Calculated properties

When Ba3SnI2 in C2/m, no. 12 is calculated with r²SCAN+rVV10, the field gradient Vzz (Sn) is 2.67 ×10²¹ V/m² and the field gradient's asymmetry (Sn) is 0.09.
When AcSbOS2 in P4/nmm, no. 129 is calculated with r²SCAN+rVV10, the field gradient Vzz (O) is 1.39 ×10²¹ V/m², the field gradient's asymmetry (O) is 0.00, the quadrupole coupling size (O) is 0.863 MHz and the highest NQR line (O) is 0.259 MHz.
When Na2Cu2ZrS4 in C2/m, no. 12 is calculated with DFT-r2SCAN, the hole mass (along b) is 0.35 m_e, the hole mass (along a) is 1.6 m_e and the hole mass (normal to the ab plane) is 13 m_e.
We ran r²SCAN+U on Cs3Sr2NpO6 in C2/m, no. 12 and found that its nearest neighbours (Np–O) is 2.17 Å, its nearest neighbours (Sr–O) is 2.57 Å and its nearest neighbours (Cs–O) is 3.00 Å.
When ScPd4Ga in C2/m, no. 12 is calculated with DFT-r2SCAN, the reflectance (450 nm) is 48 %, the reflectance (550 nm) is 52 %, the reflectance (633 nm) is 54 % and the reflectance (650 nm) is 53 %.
We ran DFT-HSE06 on Cs2NaTlF6 in Fm-3m, no. 225 and found that its calculated least direct gap is 5.66 eV, its calculated band gap with spin-orbit coupling is 5.64 eV and its calculated least direct gap with spin-orbit coupling is 5.64 eV.
When PbZrO3 in Cm, no. 8 is calculated with DFT-r2SCAN, the hole mass (along b) is 0.52 m_e, the hole mass (along c) is 0.89 m_e and the hole mass (along a) is 1.2 m_e.
When Sr2Al(CO3)F5 in P21/c, no. 14 is calculated with DFT-r2SCAN, the calculated least direct gap slope with log volume is -6.57 eV and the hydrostatic bulk modulus is 65.0 GPa.